(011) ScZn11Al surface in Imm2, orthorhombic / DFT (r2SCAN) / surface energy: 1.03 J/m²
(10-12) SrCa2O3 surface in P-3m1, trigonal / r²SCAN+rVV10 / surface energy: 0.83 J/m²